Simulation summary

* (01-12) LaInPO surface (space group R-3m, No. 166), outermost layer In, subsurface P, from the bulk band edges: HSE06 ionization potential 4.39 eV
* (001) Cs2GeSe3 surface (space group C2/m, No. 12), outermost layer Se, subsurface Cs, from the bulk band edges: r²SCAN+rVV10 ionization potential 4.84 eV
* (401) NbOI2 surface (space group C2, No. 5), outermost layer I, subsurface I, NbO, I and NbO, from the bulk band edges: HSE06 ionization potential 6.16 eV
* (10-11) BaPdTe surface (space group P63/mmc, No. 194), outermost layer half a layer of Ba, subsurface Pd, from the bulk band edges: r²SCAN+rVV10 ionization potential 2.30 eV
* (11-1) ordered ZnSiSb0.5As1.5 surface (space group C2, No. 5), outermost layer ZnSiSbAs, subsurface SiAs, from the bulk band edges: HSE06 ionization potential 5.28 eV
* (10-14) ilmenite-type ZnSnO3 surface, outermost layer O, subsurface 2 O, from the bulk band edges: HSE06 ionization potential 8.64 eV
* (10-1) Bi2InCrO6 surface (space group P21/c, No. 14), outermost layer O, subsurface O, from the bulk band edges: r²SCAN+U ionization potential 4.96 eV
* (100) ZnTa2N4 surface (space group Fd-3m, No. 227), outermost layer half a layer of Zn, subsurface 2 N, from the bulk band edges: r²SCAN ionization potential 5.38 eV